DFT results

NaGaCr2O8 in C2/m, no. 12
functional: HSE06
lattice constant a: 8.576 Å
lattice constant b: 5.447 Å
lattice constant c: 6.952 Å
density: 3.321 g/cm³
mean distance to the nearest neighbour: 1.719 Å
β of the conventional cell: 89.89 °

C5FeO5 in C2/c, no. 15, at 2 GPa
functional: r2SCAN+D3(BJ)
remark: doubtful: two programs disagree under rVV10
mean electron effective mass: 3.52 electron masses